Computed values

We ran rVV10 on PtNb2Se6 (C2/m) and found that its E_form is -0.65 eV atom⁻¹. We ran HSE on the (10-10) Ca3NiAl3Si2 surface (P-62m) (17.7 Å thick film) (remark: doubtful: it includes the strain energy of another functional's geometry) and found that its surface energy is 1.13 J m-2. When MgLa2IrO6 (P21/c) is calculated with r²SCAN, the calculated E_gap is 0.00 eV. When a neutral O vacancy (next to 3 Cd and 1 Sn) in CdSnO2 (P1) (24-atom host supercell, chemical potentials taken from the elemental phases) is calculated with r2SCAN+D3(BJ), the defect formation enthalpy ΔHf is 3.77 eV. When SrIrSi (P213) is calculated with GGA-PBEsol, the E_form is -0.68 eV atom⁻¹. When the (001) Rb2CoF4 surface (I4/mmm) (20.5 Å thick film) is calculated with MACE-MPA-0 (machine-learned potential), the surface energy is 0.05 J m-2. When the (110) GaAlAsSb surface (Pmc21) (14.4 Å thick film) is calculated with GGA-PBEsol, the conduction band minimum below the vacuum level is 4.03 eV. When the (11-20) BaNiGe2 surface (R-3m) (4.1 Å thick film) is calculated with r²SCAN, the surface energy is 0.78 J m-2. We ran MGGAC on the (10-10) surface of MgCd2Zn3S6 (P31m) (5.9 Å film) and found that its conduction band minimum below the vacuum level is 3.24 eV. When a neutral native Se interstitial in Y8C3Se4O (R-3m) (32-atom host supercell, chemical potentials taken from the elemental phases) is calculated with PET-OMAD-S (machine-learned potential), the defect formation enthalpy ΔHf is 0.61 eV. When the (010) LiSeAsS surface (Cm) (7.9 Å thick film) is calculated with GGA-PBEsol, the conduction band minimum below the vacuum level is 4.56 eV. We ran r²SCAN on O replacing N (site 1 of 5) in Hf3TiN4 (C2/m) (1 out of 24) and found that its a-axis lattice constant is 10.02 Å, its cell length b is 4.465 Å, its c-axis length is 8.943 Å, its average bond length at the dopant site (6 nearest neighbors) is 2.313 Å and its per-atom volume change ΔV/V0 is 0.105 %.